{"formula": "tetragonal Cu6TaVTe8", "sg": "P-4m2", "case": "(110) biaxial strain, ε = +2%", "xc": "PBEsol", "V/N [Å³ per atom]": 25.5}